With harmonic transition-state theory on RPBE//rev-vdW-DF2, we obtain for the reaction CH3CH2I* → C2H5* + I* on Rh(111) precovered with 3.0 CH2CHCH2 per nm² (1.01 nm² cell) a log10 of the site-normalized backward rate constant in s⁻¹ at unit coverages, 300 °C of -1.7.

Calculations on the O-transfer step from adsorbed MoO2I to the Mo(111) surface, MoO2I* → MoOI* + O* with harmonic transition-state theory on r²SCAN+rVV10//rev-vdW-DF2 (remark: the same calculation in rev-vdW-DF2 missed its lab check on barriers) yield a log10 of the site-normalized backward rate constant in s⁻¹ at unit coverages, 300 °C of 7.1.

With harmonic transition-state theory on optB88-vdW//rev-vdW-DF2, we obtain for the reaction Al(CH3)2Cl* → Al(CH3)2* + Cl* on Al/Ni-terminated NiAl(110) precovered with 7.5 CH3 per nm² (0.94 nm² cell) (remark: the same calculation in rev-vdW-DF2 missed its lab check on clean surfaces' barriers; the layer rearranges into a higher form than its reference, and a lower one may exist; an adsorbed state may be short-lived; the layer has a lower arrangement that the search missed; the barrier may be far too high, as the path may not begin at the reactant's lowest pose) a log10 of the site-normalized backward rate constant in s⁻¹ at unit coverages, 300 °C of 3.8.

Calculations on the reaction RuCp2* + O* → Ru(Cp)* + cyclo[CH(O)CHCHCHCH]* on Ru(10-15) with harmonic transition-state theory on rev-vdW-DF2 (remark: this method missed its lab check on barriers; an adsorbate's ring lies on the surface, and has nearly left its metal; only an estimate, as no saddle converged) yield a log10 of the site-normalized backward rate constant in s⁻¹ at unit coverages, 300 °C of -7.9.